Crystal, System, Functional, Remark, Static permittivity perpendicular to c (at fixed strain), Static permittivity along c (at fixed strain)
wurtzite-type GaN with scandium substituted on 16.7% of the cation sites, "(0001) film at -1% biaxial strain, one quasi-random Ga40Sc8N48 cell", r2SCAN+rVV10, not checked against measurements, 9.91, 11.38